Simulation summary

compound & symmetry & system & method & remark & result \\
\hline
Co$_{3}$CrTa$_{2}$ & R$\bar{3}$m & cobalt-site nickel, 1 in every 12 substituted & GGA-PBEsol & - & DOS within ~0.4 eV of E$_{F}$ 1.272 states/eV per atom \\
Co$_{6}$GeMn$_{4}$Si & Amm2 & - & GGA-PBEsol & - & DOS within ~0.4 eV of E$_{F}$ 0.584 states/eV per atom; spin polarization near E$_{F}$ 71.16 %; largest single-site spin moment (m$_{max}$) 3.001 μ_B; Mn$_{2}$Co$_{3}$Si–Mn$_{2}$Co$_{3}$Ge mixing energy (Cmmm endmembers as reference) 2.906 meV per atom \\
CdPb$_{2}$S$_{6}$Sn$_{3}$ & P$\bar{1}$ & cadmium-site aluminum, 1 in every 4 substituted & DFT-LDA & doubtful: it includes the strain energy of another functional's geometry & substitution energy E$_{sub}$ -0.7 eV \\
GaAl6N7 & Imm2 & - & TASK & - & calculated maximum gap around the Fermi energy 4.398 eV; calculated electronic gap between occupied and empty levels 4.398 eV \\
AlGaPtSc & - & (110) slab, about 12 Å thick, orientation given in the ordered crystal's axes, with titanium in place of the outermost scandium & HSE06 hybrid DFT & - & DOS within ~0.2 eV of E$_{F}$ 0.445 states/eV per atom \\
Ba2LiAg3In3Ge & P-4m2 & - & GGA-PBEsol & doubtful: the cell and its end members may not have kept one structure & Ba$_{2}$LiAg$_{3}$In$_{4}$–Ba$_{2}$LiAg$_{3}$Ge$_{4}$ mixing energy (P$\bar{4}$m2 endmembers as reference) 27.88 meV per atom \\
AsCuMg(11$\bar{2}$0) surface & P3m1 & film thickness 8.2 Å & r2SCAN meta-GGA & - & mean nearest-neighbour (NN) spacing 2.494 Å; vertical distance between the film's topmost and bottommost nuclei 6.599 Å; minimum distance between any two atoms 2.403 Å \\
SnTi$_{3}$ & Pm$\bar{3}$n & tin-site antimony, 1 in every 8 substituted & r2SCAN+SOC & - & DOS within ~0.4 eV of E$_{F}$ 1.422 states/eV per atom \\
Bi$_{2}$MnS$_{4}$ & I4$_{1}$/amd & bismuth-site cadmium, 1 in every 8 substituted & r2SCAN meta-GGA & doubtful & net spin magnetisation per cell 0.020 μ_B; largest single-site spin moment (m$_{max}$) 4.306 μ_B \\
AsIn$_{4}$N$_{2}$P & P3m1 & neutral indium vacancy (next to 4 N), 32 atoms per supercell & r2SCAN meta-GGA & - & DOS within ~0.4 eV of E$_{F}$ 0.294 states/eV per atom \\
As$_{2}$BaCdSr(1 0 0) surface & Cmc2$_{1}$ & film thickness 6.7 Å & TM & - & calculated bandgap energy 0.5 eV \\
PSeTi & - & (001) slab, about 12 Å thick, orientation given in the ordered crystal's axes, with sulfur in place of the outermost selenium & HSE06 hybrid DFT & - & DOS within ~0.2 eV of E$_{F}$ 0.298 states/eV per atom \\
Y2InSn2 & P4/mbm & (100) surface, 15.4 Å film & GGA-PBEsol & - & surface energy σ 0.9 J/m2 \\
GaNi$_{5}$Se$_{8}$ & I$\bar{4}$m2 & neutral nickel self-interstitial, 28 atoms per supercell & r2SCAN meta-GGA & - & DOS within ~0.4 eV of E$_{F}$ 0.632 states/eV per atom \\
Al$_{4}$As$_{3}$In$_{2}$Sb$_{3}$ & P3m1 & antimony-site tin (site 3 of 3), 1 in every 12 substituted & r2SCAN meta-GGA & doubtful: the moment doesn't fit the electron count, so bands are partly filled on this k-mesh & net spin magnetisation per cell 0.556 μ_B; largest single-site spin moment (m$_{max}$) 0.090 μ_B \\
PtTe & R$\bar{3}$m & platinum-site magnesium, with 7.14% magnesium & DFT-LDA & - & DOS within ~0.4 eV of E$_{F}$ 0.495 states/eV per atom \\